Calculations on Pu₃MgRb₂O₁₂ (R3̄m) with r²SCAN yield a hole effective mass in the ab plane of 12 m_0.

Calculations on C13H15N3O2 (P21/m) with r²SCAN+rVV10 yield a hole effective mass along the b axis of 12 m_0 and a mh at 5° to [100] of 23 m_0.

Calculations on ordered Hg₀.₅Zn₀.₅Se (Pmn2₁) with r²SCAN+rVV10 yield an effective mass of holes in the a direction of 0.15 m_0, a hole effective mass along the b axis of 1.5 m_0 and a hole eff. mass (c direction) of 1.5 m_0.

Calculations on MnCa₂N₃ (C2/c) with r²SCAN yield an effective mass of holes in the a direction of 1.1 m_0, a hole effective mass perpendicular to the ab plane of 5.6 m_0 and a hole effective mass along the b axis of 8.6 m_0.

With r²SCAN+rVV10, we obtain for Na2CaCeSe4 (P2/m) a m*h (3° off [101]) of 1.1 m_0, a m*h (3° off [101̄]) of 3.1 m_0 and a hole effective mass along the b axis of 3.2 m_0.

Calculations on RbCdVBr6 (C2) with r²SCAN+U+rVV10 yield a hole effective mass along the b axis of 8.8 m_0 and a mh at 5° to [100] of 23 m_0.

With r²SCAN+rVV10, we obtain for Mg₄ZnO₆H₂ (P3̄m1) a hole effective mass in the ab plane of 2.1 m_0.

With r²SCAN, we obtain for WMgCa₂N₄ (Pmn2₁) a hole effective mass along the b axis of 1.6 m_0, a hole eff. mass (c direction) of 2.4 m_0 and an effective mass of holes in the a direction of 9.7 m_0.

Calculations on hexagonal Li₂O₂ (P6₃/mmc) with r²SCAN yield a hole effective mass in the ab plane of 4.3 m_0 and a hole eff. mass (c direction) of 3.0 m_0.

With r²SCAN, we obtain for Ba3Ti3O6(BO3)2 (P-62m) a hole effective mass in the ab plane of 12 m_0 and a hole eff. mass (c direction) of 2.6 m_0.

With r²SCAN+rVV10, we obtain for C₇H₁₄Br₂O₃ (Pmn2₁) a hole eff. mass (c direction) of 0.73 m_0.

With r²SCAN, we obtain for NpInO₄ (Cmmm) a hole eff. mass (c direction) of 4.9 m_0.

Calculations on TiSiTe₆ (C2/m) with r²SCAN+rVV10 yield an effective hole mass along a direction tilted 4° from the c axis of 0.22 m_0, a hole effective mass along the b axis of 0.26 m_0 and an effective hole mass along a direction tilted 4° from the normal to the b–c plane of 3.1 m_0.

With r²SCAN, we obtain for IrAgF₆ (I4̄m2) a hole effective mass in the ab plane of 3.3 m_0.

Calculations on MgSnS₃O₁₂ (R3c) with r²SCAN yield a hole effective mass in the ab plane of 2.3 m_0 and a hole eff. mass (c direction) of 8.7 m_0.

With r²SCAN+rVV10, we obtain for C₂₄H₂₀BRb (I4̄2m) a hole effective mass in the ab plane of 17 m_0 and a hole eff. mass (c direction) of 12 m_0.

Calculations on SrAl₂Cm₂O₇ (I4/mmm) with r²SCAN yield a hole effective mass in the ab plane of 1.8 m_0 and a hole eff. mass (c direction) of 36 m_0.

Calculations on NbTlTeO₆ (Ima2) with r²SCAN yield a hole eff. mass (c direction) of 1.5 m_0, a hole effective mass along the b axis of 4.9 m_0 and an effective mass of holes in the a direction of 8.7 m_0.

With r²SCAN+rVV10, we obtain for C₁₆H₁₄O₂ (P2₁) a hole effective mass along the b axis of 10 m_0 and a mh at 2° to [100] of 15 m_0.

Calculations on C₁₄H₁₂N₂O₄ (P1̄) with r²SCAN+rVV10 yield a m*h (3° off [011]) of 4.3 m_0, an effective hole mass along a direction tilted 12° from the normal to the b–c plane of 6.2 m_0 and a m*h (6° off [111̄]) of 16 m_0.

With r²SCAN, we obtain for CeHg2F8 (I-42m) a hole effective mass in the ab plane of 3.2 m_0 and a hole eff. mass (c direction) of 8.2 m_0.

Calculations on CH₄N₅Cl (Cc) with r²SCAN+rVV10 yield a hole effective mass perpendicular to the bc plane of 9.8 m_0, a hole effective mass along the b axis of 12 m_0 and a hole eff. mass (c direction) of 16 m_0.

Calculations on Hg₂MgTe₃ (Cc) with r²SCAN+rVV10 yield an effective hole mass along a direction tilted 12° from the normal to the b–c plane of 0.52 m_0, an effective hole mass along a direction tilted 12° from the c axis of 0.64 m_0 and a hole effective mass along the b axis of 0.73 m_0.

Calculations on PtHo₇I₁₂ (R3̄) with r²SCAN+rVV10 yield a hole effective mass in the ab plane of 6.9 m_0 and a hole eff. mass (c direction) of 4.3 m_0.

With r²SCAN+rVV10, we obtain for C18H9F4NO2 (P-1) a mh* (6° from b) of 3.2 m_0 and an effective hole mass along a direction tilted 5° from the c axis of 14 m_0.

With r²SCAN, we obtain for Rb₃AsO₄ (Pnma) a hole effective mass along the b axis of 7.4 m_0.

Calculations on MnLiS₂ (Pnnm) with r²SCAN yield a hole effective mass along the b axis of 0.70 m_0, a hole eff. mass (c direction) of 0.93 m_0 and an effective mass of holes in the a direction of 2.4 m_0.

With r²SCAN+U, we obtain for MnBiSbO₆ (P3̄1c) a hole effective mass in the ab plane of 0.61 m_0 and a hole eff. mass (c direction) of 0.52 m_0.

With r²SCAN+U, we obtain for SrFeCmO₄ (I4mm) a hole effective mass in the ab plane of 0.64 m_0.

Calculations on CaIBr (P2₁/m) with r²SCAN+rVV10 yield an effective hole mass along a direction tilted 6° from the c axis of 0.54 m_0, a hole effective mass along the b axis of 1.9 m_0 and an effective hole mass along a direction tilted 6° from the normal to the b–c plane of 4.4 m_0.

Calculations on C₅H₆OS (P2₁/c) with r²SCAN+rVV10 yield an effective hole mass along a direction tilted 10° from the c axis of 11 m_0, a hole effective mass along the b axis of 15 m_0 and an effective hole mass along a direction tilted 10° from the normal to the b–c plane of 17 m_0.

With r²SCAN+rVV10, we obtain for PbRbAsCl₆ (P312) a hole effective mass in the ab plane of 7.0 m_0 and a hole eff. mass (c direction) of 3.5 m_0.